Simulation summary

formula  space group  theory  harmonic volumetric heat capacity at 298 K (r2SCAN+U) [MJ/(m³·K)]
tetragonal chromium(II,III) oxide  I41/amd  derived from harmonic phonons (r2SCAN+U, with PBEsol+U's Born charges)  2.94